DFT results

* dissociation of adsorbed N(CH₃)₂ into adsorbed CH₃NCH₂ and H on Co/Si-terminated CoSi(100) at a preadsorbed Si coverage of 12.8 nm⁻², in-plane cell area 1.17 nm²: harmonic transition-state theory on r2SCAN+rVV10//rev-vdW-DF2 (remark: the same calculation in rev-vdW-DF2 missed its lab check on clean surfaces' barriers; the surface itself rearranges; the barrier may be too high, as the path starts above the reactants' lowest state; the slab's lower magnetic state isn't used) log10 of the reverse rate coefficient in s⁻¹ per surface site at 300 °C, for unit coverages of the reacting species 0.3
* the reaction Rh(Cp)* + O* → Rh(cyclo[CCHCHCHCH])* + OH* on Rh(100): harmonic transition-state theory on optB88-vdW//rev-vdW-DF2 (remark: the same calculation in rev-vdW-DF2 missed its lab check on barriers; an adsorbate's ring lies on the surface, and has nearly left its metal) log10 of the reverse rate coefficient in s⁻¹ per surface site at 300 °C, for unit coverages of the reacting species 0.4
* CH₃OH* + F* → CH₃O* + HF* on Ru(0001) predosed to 11.8 F per nm², in-plane cell area 1.02 nm²: harmonic transition-state theory on optB88-vdW//rev-vdW-DF2 (remark: the same calculation in rev-vdW-DF2 missed its lab check on clean surfaces' barriers; an adsorbed state may be short-lived; only an estimate, as no saddle converged) log10 of the reverse rate coefficient in s⁻¹ per surface site at 300 °C, for unit coverages of the reacting species 3.3
* elementary step SiIN(C(CH₃)(NCH(CH₃)₂))(CH(CH₃)₂)(ads) → SiN(C(CH₃)(NCH(CH₃)₂))(CH(CH₃)₂)(ads) + I(ads) on NiSi(010) with Ni/Si termination, indexed with axes b < a < c: harmonic transition-state theory on rev-vdW-DF2 (remark: this method missed its lab check on barriers; the surface itself rearranges) log10 of the reverse rate coefficient in s⁻¹ per surface site at 300 °C, for unit coverages of the reacting species 6.1
* reaction Ir(Cp)* → Ir(cyclo[CCHCHCHCH])* + H* on Ir(111): harmonic transition-state theory on r2SCAN+rVV10//rev-vdW-DF2 (remark: the same calculation in rev-vdW-DF2 missed its lab check on barriers; an adsorbate's ring lies on the surface, and has nearly left its metal) log10 of the reverse rate coefficient in s⁻¹ per surface site at 300 °C, for unit coverages of the reacting species 5.5
* CH₂C(CH)NH₂(ads) → CH₂C(CH)NH(ads) + H(ads) on Al/Cu-terminated θ-CuAl₂(101): harmonic transition-state theory on rev-vdW-DF2 (remark: this method missed its lab check on barriers; a pose that displaces a surface atom is lower) log10 of the reverse rate coefficient in s⁻¹ per surface site at 300 °C, for unit coverages of the reacting species 2.0